First-principles data

| formula | system | functional | remark | log10 k_f(200 °C) in s⁻¹ | log10 k_f(300 °C) in s⁻¹ | log10 k_f(400 °C) in s⁻¹ |
|---|---|---|---|---|---|---|
| reaction MoCp(CO)2(NO)* → MoCp(CO)(NO)* + CO* on Mo(321) precovered with 1.8 (Cp) per nm² | lateral cell area: 1.67 nm² | harmonic transition-state theory on optB88-vdW//rev-vdW-DF2 | the same calculation in rev-vdW-DF2 missed its lab check on clean surfaces' barriers; an adsorbed state may be short-lived; may be too fast, as any rise to the separated fragments isn't counted | 8.5 | 9.3 | 9.8 |